First-principles data

Within r²SCAN+rVV10, Mg at the Ni position in strontium nickelate (Pm-3m, cubic) (1/8 substitution) (remark: doubtful) is found to have a substitution energy of -2.8 eV.
Hf substituting for Y (14-fold site) in Y3ZrRh4 (P4/mmm) (1 in 12) was studied in PBEsol, where its substitution energy equals 0.1 eV.
Bi substituting for Se (next to 3 Ti) in TiMoSe2Te2 (P3m1) (1 in 8) was studied in rev-vdW-DF2, where its substitution energy equals 2.2 eV.
Zn at the In position (site 2 of 5) in In5Al2P7 (P1, triclinic) (1/10 substitution) was studied in SevenNet-0 (machine-learned potential), where its substitution energy equals 0.0 eV.